Computed values

compound & system & functional & remark & lowest segregation energy relative to the same kind of site in bulk NiAl (negative if bound) [eV] \\
\hline
Cu occupying the Al sublattice at the Σ9 (221)[1-10] symmetric tilt boundary of CsCl-structured NiAl & solute coverage 1.35 atoms/nm² & r²SCAN & not checked against measurements; a lower structure may exist & -0.12 \\